Calculations on CaTl₃(111) (space group Pm3̄m) (22.0 Å slab) with LDA yield an electronic density of states near the Fermi level (within about 0.2 eV) of 0.608 states/eV per atom.
Calculations on the (010) surface of Sr3InAlSi2 (space group Imm2) (4.8 Å film) with LDA (remark: doubtful: it includes the strain energy of another functional's geometry) yield a surface energy γ of 0.9 J m⁻².